Relaxed structures from a DFT study of the reaction InCl(g) → InCl* (adsorption of a growth species) on clean InP(111)A-2×2

They can include metastable forms and reference structures, such as a clean host or a free molecule. Learned potentials proposed many of the starting structures, and made any amorphous part.

A slab (ClH9In46P48), relaxed in r2SCAN+rVV10 with the first 33 atoms held:
104
Lattice="14.4172 0 0 7.2086 12.4857 0 0 0 27.5" pbc="T T F"
H 7.209 0 6
H 3.604 2.081 6
H 10.813 2.081 6
H 14.417 4.162 6
H 3.604 6.243 6
H 10.813 6.243 6
H 7.209 8.324 6
H 10.813 10.405 6
H 18.022 10.405 6
P 0 0 7.43
P 7.209 0 7.43
P 3.604 2.081 7.43
P 10.813 2.081 7.43
P 7.209 4.162 7.43
P 14.417 4.162 7.43
P 3.604 6.243 7.43
P 10.813 6.243 7.43
P 7.209 8.324 7.43
P 14.417 8.324 7.43
P 10.813 10.405 7.43
P 18.022 10.405 7.43
In 2.403 0 8.28
In 9.611 0 8.28
In 6.007 2.081 8.28
In 13.216 2.081 8.28
In 2.403 4.162 8.28
In 9.611 4.162 8.28
In 6.007 6.243 8.28
In 13.216 6.243 8.28
In 9.611 8.324 8.28
In 16.82 8.324 8.28
In 6.007 10.405 8.28
In 13.216 10.405 8.28
P 9.612 0.002 10.801
P 5.975 2.03 10.836
P 13.186 2.143 10.832
P 2.406 4.163 10.8
P 9.674 4.165 10.834
P 13.185 6.2 10.832
P 5.992 6.283 10.833
P 9.615 8.322 10.801
P 16.878 8.32 10.836
P 5.978 10.355 10.836
P 13.179 10.455 10.832
P 9.66 12.484 10.835
In 12.043 0.009 11.621
In 8.398 2.108 11.626
In 15.605 2.066 11.627
In 4.83 4.162 11.641
In 15.603 6.259 11.632
In 8.399 10.416 11.634
In 15.6 10.383 11.613
In 8.41 6.222 11.65
In 12.036 8.326 11.653
In 4.796 0 11.806
In 12.016 4.175 11.822
In 4.815 8.309 11.796
P 12.005 0.035 14.18
P 8.413 2.091 14.184
P 15.621 2.096 14.184
P 4.82 4.159 14.194
P 8.441 6.242 14.203
P 15.619 6.226 14.191
P 11.973 8.272 14.199
P 8.414 10.384 14.195
P 15.605 10.399 14.177
P 12.019 4.187 14.341
P 4.823 8.287 14.325
P 11.976 12.475 14.337
In 0.007 -0.001 14.988
In 7.222 0.014 15.023
In 14.382 8.304 14.997
In 18.024 10.425 14.972
In 3.579 2.134 15.124
In 10.786 2.1 15.126
In 7.237 4.179 15.083
In 14.45 4.158 15.15
In 3.575 6.183 15.13
In 7.268 8.298 15.138
In 10.796 10.326 15.135
In 10.764 6.228 15.296
P 0.064 0.012 17.606
P 7.227 0.051 17.626
P 14.399 8.264 17.613
P 18.02 10.468 17.571
P 10.701 2.279 17.685
P 3.394 2.385 17.707
P 7.343 4.223 17.653
P 14.725 4.166 17.728
P 3.444 5.95 17.719
P 7.527 8.253 17.726
P 10.621 10.119 17.733
In 2.668 0.011 17.803
In 5.873 2.21 17.835
In 13.184 2.203 17.843
In 13.025 6.001 17.85
In 5.913 6.325 17.806
P 10.66 6.56 17.789
In 16.915 8.231 17.827
In 6.096 10.262 17.823
In 13.086 10.418 17.845
In 9.677 0.116 18.439
In 9.69 4.434 19.254
Cl 16.814 12.267 20.798

A slab (ClH9In46P48), relaxed in r2SCAN+rVV10 with the first 33 atoms held:
104
Lattice="14.4172 0 0 7.2086 12.4857 0 0 0 27.5" pbc="T T F"
H 7.209 0 6
H 3.604 2.081 6
H 10.813 2.081 6
H 14.417 4.162 6
H 3.604 6.243 6
H 10.813 6.243 6
H 7.209 8.324 6
H 10.813 10.405 6
H 18.022 10.405 6
P 0 0 7.43
P 7.209 0 7.43
P 3.604 2.081 7.43
P 10.813 2.081 7.43
P 7.209 4.162 7.43
P 14.417 4.162 7.43
P 3.604 6.243 7.43
P 10.813 6.243 7.43
P 7.209 8.324 7.43
P 14.417 8.324 7.43
P 10.813 10.405 7.43
P 18.022 10.405 7.43
In 2.403 0 8.28
In 9.611 0 8.28
In 6.007 2.081 8.28
In 13.216 2.081 8.28
In 2.403 4.162 8.28
In 9.611 4.162 8.28
In 6.007 6.243 8.28
In 13.216 6.243 8.28
In 9.611 8.324 8.28
In 16.82 8.324 8.28
In 6.007 10.405 8.28
In 13.216 10.405 8.28
P 5.979 2.027 10.834
P 13.18 2.131 10.832
P 2.402 4.163 10.799
P 9.664 4.16 10.835
P 13.186 6.193 10.836
P 5.98 6.298 10.833
P 9.613 8.324 10.8
P 16.879 8.329 10.836
P 5.98 10.357 10.836
P 13.19 10.451 10.833
P 9.673 12.484 10.833
P 16.819 12.484 10.8
In 12.034 0 11.633
In 8.398 2.096 11.638
In 15.602 2.057 11.616
In 4.833 4.163 11.619
In 8.4 6.224 11.635
In 15.609 6.267 11.627
In 12.037 8.325 11.634
In 8.402 10.425 11.632
In 15.607 10.388 11.645
In 12.009 4.162 11.811
In 4.807 8.326 11.815
In 12.02 12.48 11.815
P 12.001 0.002 14.192
P 1.209 2.083 14.169
P 8.41 2.06 14.191
P 4.807 4.16 14.172
P 8.41 6.246 14.189
P 15.625 6.245 14.188
P 12.003 8.323 14.192
P 8.422 10.393 14.19
P 15.609 10.443 14.199
P 12.003 4.162 14.338
P 19.226 8.334 14.343
P 12.021 12.473 14.336
In 7.212 4.145 15.023
In 14.419 8.344 15.006
In 7.21 12.483 14.999
In 10.781 2.043 15.138
In 3.599 2.109 15.087
In 14.459 4.157 15.077
In 3.596 6.2 15.094
In 10.785 6.283 15.134
In 7.258 8.321 15.133
In 10.796 10.368 15.146
In 17.985 10.447 15.131
In 7.231 0.026 15.207
P 3.529 2.238 17.63
P 7.223 4.141 17.594
P 14.409 8.342 17.615
P 7.202 12.471 17.609
P 7.526 0 17.749
P 10.642 1.825 17.724
P 14.638 4.158 17.675
P 3.538 6.069 17.696
P 10.656 6.512 17.72
P 7.541 8.352 17.718
P 10.673 10.124 17.73
P 17.874 10.687 17.721
In 13.099 2.187 17.806
In 9.781 4.173 17.818
In 13.111 6.135 17.807
In 6.031 6.374 17.833
In 16.97 8.369 17.821
In 5.907 10.231 17.797
In 13.125 10.608 17.84
In 9.772 12.445 17.827
In 5.98 1.936 18.286
In 2.502 4.064 19.484
Cl 5.753 2.265 20.672

A slab (ClH9In46P48), relaxed in r2SCAN+rVV10 with the first 33 atoms held:
104
Lattice="14.4172 0 0 7.2086 12.4857 0 0 0 27.5" pbc="T T F"
H 7.209 0 6
H 3.604 2.081 6
H 10.813 2.081 6
H 14.417 4.162 6
H 3.604 6.243 6
H 10.813 6.243 6
H 7.209 8.324 6
H 10.813 10.405 6
H 18.022 10.405 6
P 0 0 7.43
P 7.209 0 7.43
P 3.604 2.081 7.43
P 10.813 2.081 7.43
P 7.209 4.162 7.43
P 14.417 4.162 7.43
P 3.604 6.243 7.43
P 10.813 6.243 7.43
P 7.209 8.324 7.43
P 14.417 8.324 7.43
P 10.813 10.405 7.43
P 18.022 10.405 7.43
In 2.403 0 8.28
In 9.611 0 8.28
In 6.007 2.081 8.28
In 13.216 2.081 8.28
In 2.403 4.162 8.28
In 9.611 4.162 8.28
In 6.007 6.243 8.28
In 13.216 6.243 8.28
In 9.611 8.324 8.28
In 16.82 8.324 8.28
In 6.007 10.405 8.28
In 13.216 10.405 8.28
P 2.457 0.006 10.837
P 9.612 0 10.799
P 5.984 2.031 10.836
P 13.188 2.13 10.836
P 2.403 4.162 10.799
P 9.673 4.159 10.834
P 13.189 6.189 10.835
P 5.973 6.293 10.831
P 9.615 8.319 10.793
P 16.875 8.319 10.837
P 20.392 10.36 10.837
P 13.189 10.459 10.832
In 12.032 0.005 11.643
In 8.405 2.099 11.64
In 15.605 2.069 11.643
In 4.828 4.159 11.63
In 8.395 6.219 11.617
In 15.606 6.256 11.641
In 12.043 8.325 11.618
In 8.402 10.419 11.616
In 15.61 10.385 11.629
In 4.804 0.003 11.811
In 12.017 4.158 11.819
In 19.221 8.326 11.811
P 11.999 0.013 14.202
P 8.437 2.066 14.197
P 15.616 2.102 14.204
P 4.792 4.158 14.186
P 8.404 6.247 14.168
P 15.618 6.211 14.2
P 12.014 8.33 14.17
P 8.427 10.377 14.165
P 15.63 10.417 14.185
P 4.807 0.003 14.336
P 12.011 4.167 14.345
P 19.22 8.324 14.335
In 7.209 4.15 14.992
In 14.429 8.32 14.989
In 7.22 12.467 14.971
In 7.255 0.002 15.13
In 3.579 2.116 15.138
In 3.581 6.203 15.13
In 10.782 6.294 15.095
In 7.252 8.317 15.123
In 10.797 10.364 15.123
In 18.004 10.445 15.137
In 10.808 2.06 15.189
In 14.437 4.155 15.189
P 7.262 12.395 17.541
P 7.207 4.15 17.596
P 14.434 8.327 17.594
P 3.457 2.329 17.726
P 3.454 5.969 17.716
P 10.634 6.552 17.664
P 7.518 8.294 17.708
P 10.685 10.123 17.709
P 17.883 10.657 17.725
P 14.731 12.482 17.715
In 5.92 1.909 17.79
P 10.684 1.862 17.779
In 9.778 4.198 17.766
P 14.661 4.164 17.785
In 13.103 6.131 17.753
In 5.916 6.382 17.78
In 17.018 8.314 17.789
In 5.921 10.207 17.796
In 13.141 10.558 17.779
In 9.828 12.463 17.797
In 13.215 2.068 17.986
In 12.171 4.069 20.316
Cl 13.379 1.808 20.643
